Computed values

H$_2$O on the Al/Cu-terminated η2-CuAl(001) surface, with a the longest and b the shortest cell axis / rev-vdW-DF2 / shortest adsorbate-to-substrate O–Al bond distance: 2.01 Å / length of the longest O-H bond within the adsorbed species: 0.99 Å